crystal & symmetry & theory & theoretical smallest vertical gap relative to the band gap E$_{g}$, both from DD-RSH-CAM [eV] \\
\hline
HgAg$_{2}$GeSe$_{2}$S$_{2}$ & C2 & DD-RSH-CAM with spin-orbit coupling & 0.00 \\
Ba$_{2}$Sb$_{2}$O$_{7}$ & Imma & DD-RSH-CAM with spin-orbit coupling & 0.36 \\
Mg5Se4S & Immm & DD-RSH-CAM with spin-orbit coupling & 0.02 \\
MgAl2GeN4 & I-42m & DD-RSH-CAM with spin-orbit coupling & 0.00 \\
Sn$_{2}$Cs$_{2}$O$_{3}$ & I2$_{1}$3 & DD-RSH-CAM with spin-orbit coupling & 0.00 \\
ordered ZnSe$_{0.2}$S$_{0.8}$ & I$\bar{4}$m2 & DD-RSH-CAM with spin-orbit coupling & 0.00 \\
X2-scandium oxyorthosilicate & - & DD-RSH-CAM & 0.04 \\
AgZn3InS5 & C2221 & DD-RSH-CAM with spin-orbit coupling & 0.00 \\
ordered AgInTe$_{1.5}$S$_{0.5}$ & C2 & DD-RSH-CAM with spin-orbit coupling & 0.00 \\
In$_{2}$CdGeN$_{4}$ & I$\bar{4}$2m & DD-RSH-CAM with spin-orbit coupling & 0.00 \\
ordered Sc$_{0.5}$Al$_{0.5}$N & Pmc2$_{1}$ & DD-RSH-CAM & 0.04 \\
HP-bismuth(III) oxide & P31c & DD-RSH-CAM with spin-orbit coupling & 0.00 \\